Tl2MgMnO6 [R-3, No. 148] was studied in r²SCAN, where its ΔH_f equals -1.58 eV atom⁻¹. Within r2SCAN+rVV10, ThOBr [P4/nmm, No. 129] is found to have a ΔH_f of -2.77 eV atom⁻¹. LiBiO2 [Ibam, No. 72] was studied in r²SCAN, where its ΔH_f equals -1.60 eV atom⁻¹. Cs2HgSn [Cmme, No. 67] was studied in r²SCAN, where its ΔH_f equals -0.29 eV atom⁻¹. Within r²SCAN, K4SeS2 [R-3m, No. 166] is found to have a ΔH_f of -1.14 eV atom⁻¹. Within HSE06, RbBaTaO4 [P21/m, No. 11] is found to have a ΔH_f of -2.72 eV atom⁻¹. Within r²SCAN, ScNiAs [Pnma, No. 62] is found to have a ΔH_f of -1.09 eV atom⁻¹. Within rev-vdW-DF2, PtTe2Br6 [P-1] is found to have a ΔH_f of -0.29 eV atom⁻¹. Within r2SCAN+rVV10, RaThF6 [R-3c, No. 167] is found to have a ΔH_f of -4.29 eV atom⁻¹. Within r²SCAN, YTl [Cmcm, No. 63] is found to have a ΔH_f of -0.49 eV atom⁻¹. Within r²SCAN, Zr8Ti [Pmma] is found to have a ΔH_f of 0.01 eV atom⁻¹. Cs2CrSe2 [Ibam, No. 72] was studied in PBE, where its ΔH_f equals -0.82 eV atom⁻¹. CaGe2 [I41/amd] was studied in r²SCAN, where its ΔH_f equals -0.43 eV atom⁻¹. Bi2O2S [Pnnm] was studied in optB86b-vdW, where its ΔH_f equals -1.09 eV atom⁻¹. Within PBE, Li7AlSi2 [P21/m, No. 11] is found to have a ΔH_f of -0.26 eV atom⁻¹. Ca4Ni5Si10 [Immm, No. 71] was studied in r²SCAN, where its ΔH_f equals -0.58 eV atom⁻¹. LiFeCl3 [Amm2, No. 38] was studied in r2SCAN+rVV10, where its ΔH_f equals -1.52 eV atom⁻¹. NbCoZnAl4 [P4/mmm, No. 123] (ISPIN = 1) was studied in r²SCAN, where its ΔH_f equals -0.38 eV atom⁻¹. Cs2Pa(O2)F5 [P1, No. 1] was studied in r²SCAN, where its ΔH_f equals -3.20 eV atom⁻¹. Within r²SCAN, Cs4BeSeF4 [P3m1] is found to have a ΔH_f of -2.66 eV atom⁻¹. Cs3Fe2Te4F [Imm2, No. 44] was studied in r2SCAN+rVV10, where its ΔH_f equals -1.02 eV atom⁻¹. YMg2Rh4Bi [P4/mmm, No. 123] was studied in r²SCAN, where its ΔH_f equals -0.58 eV atom⁻¹. Within r²SCAN, YNiSi [P4/nmm, No. 129] is found to have a ΔH_f of -0.81 eV atom⁻¹. ThTi2N4 [Pm, No. 6] was studied in r²SCAN, where its ΔH_f equals -1.57 eV atom⁻¹. Within r²SCAN, CaAu2Ga2 [I4/mmm, No. 139] is found to have a ΔH_f of -0.57 eV atom⁻¹. Within r2SCAN+U, BaYMn2O5 [P4/nmm, No. 129] is found to have a ΔH_f of -2.84 eV atom⁻¹. Within PBE, ZnBeS2 [P41212, No. 92] is found to have a ΔH_f of -0.89 eV atom⁻¹. BeAlVO4 [Cmcm, No. 63] was studied in r2SCAN+U, where its ΔH_f equals -2.90 eV atom⁻¹. Within r²SCAN, TiNi4Te [F-43m, No. 216] is found to have a ΔH_f of -0.09 eV atom⁻¹. Within r²SCAN, Mn2Ni2GaGe [P-6m2, No. 187] is found to have a ΔH_f of -0.34 eV atom⁻¹. Within r²SCAN, cubic strontium difluoride is found to have a ΔH_f of -4.24 eV atom⁻¹. In experiments on it, the formation enthalpy is -1216.3 kJ/mol (298 K). Within PBE+D3, seleninyl bromide (SeOBr2) [P-1, No. 2] is found to have a ΔH_f of -0.32 eV atom⁻¹. Experimentally, SeOBr2 (phase not stated) has a formation enthalpy of -140 kJ/mol (298.15 K).